monoclinic niobium vanadium nitride Nb2V2N5 [Cm, No. 8]; TASK; electronic density of states near the Fermi level (within about 0.4 eV) 0.366 states/eV per atom
orthorhombic zinc vanadium oxide Zn2VO4 [Imma, No. 74], Cu_Zn (6-fold site), 1/8 substitution; PBEsol (remark: doubtful: the moment doesn't fit the electron count, so bands are partly filled on this k-mesh); electronic density of states near the Fermi level (within about 0.4 eV) 0.390 states/eV per atom; near-E_F spin polarization 64.81 %; cell spin magnetic moment 2.852 μB; maximum site-projected spin moment 0.673 μB